DFT results

transfer of the CF3C(O)CC(CF3)O ligand from adsorbed Rh(CF3C(O)CC(CF3)O) to the Rh(100) surface, giving Rh* and CF3C(O)CC(CF3)O*
functional: optB88-vdW//rev-vdW-DF2
remark: this method puts whole depositions too far uphill; a bond is so stretched that an adsorbate may be little more than its pieces; a ligand is bound by another atom than usual
reaction energy with each species adsorbed separately: -0.19 eV